First-principles data

Formula; Symmetry; Method; Remark; Result
Im-3m Fe(100) on P42/mnm MgSb2O6(001); -; r²SCAN+rVV10; this method failed a lab check: work of separation; work of separation W_sep 3.33 J m⁻²
Fm-3m Ir2P(110) on F-43m ZnS(110); -; r²SCAN+rVV10; this method failed a lab check: work of separation; work of separation W_sep 1.63 J m⁻²
Y3Zr3NiSb2; No. 189; DFT (PBEsol); -; "G-modulus 43 GPa; Young's modulus E 111 GPa"
P21/c HfO2(11-1) on P2/c ScTaO4(11-1); -; r²SCAN+rVV10 with HSE06 band edges; -; "barrier height for holes going from the film to the substrate 0.637 eV; barrier height for electrons going from the substrate to the film 0.509 eV"